Calculations on Sc3Ir2Cd3 (P-62m) with r²SCAN yield a C33 of 159.0 GPa, a C44 of 43.15 GPa, an isotropic Poisson ratio (VRH) of 0.327, a longitudinal wave velocity of the polycrystalline aggregate of 4.197 km s⁻¹, a transverse sound velocity v_t of the polycrystalline aggregate of 2.130 km s⁻¹ and a Debye temperature derived from elastic moduli of 264.5 K.